First-principles data

Within PBEsol, an Al atom occupying a Si lattice site (Al_Si) (next to 5 Co, 3 Ni, 2 Si and 2 Ti) in TiCo2NiSi2 [Pmc2_1] (12.5% Al doping) is found to have a cell parameter a of 3.516 angstrom, a unit-cell parameter b of 7.579 angstrom, a lattice parameter c of 5.179 angstrom, an average distance from the dopant site to its 12 nearest neighbors of 2.567 angstrom and a change in average atomic volume of 0.621 %.

CoCu2Ti [P4mm] was studied in PBEsol, where its cell parameter a equals 3.038 angstrom, its lattice parameter c equals 5.248 angstrom, its crystal density equals 8.020 g/cm3, its average distance from each atom to its closest neighbor equals 2.449 angstrom and its minimum interatomic distance equals 2.445 angstrom.

YSc5N6 [C2/m] was studied in PBE, where its cell parameter a equals 16.84 angstrom, its unit-cell parameter b equals 3.240 angstrom, its lattice parameter c equals 5.617 angstrom, its crystal density equals 4.572 g/cm3, its average distance from each atom to its closest neighbor equals 2.256 angstrom and its β (conventional cell) equals 109.5 deg.

Within PBEsol, a Zn substitutional (Zn_Cu) in hcp copper (4.17% Zn-doped, under -1.2% (0001) epitaxial strain) is found to have a cell parameter a of 2.501 angstrom.